| Crystal | Symmetry | Method | Density of states within about 0.4 eV of the Fermi energy [states/eV per atom] |
|---|---|---|---|
| Al4CuNiCo2 | Pmm2, no. 25 | optB88-vdW | 0.410 |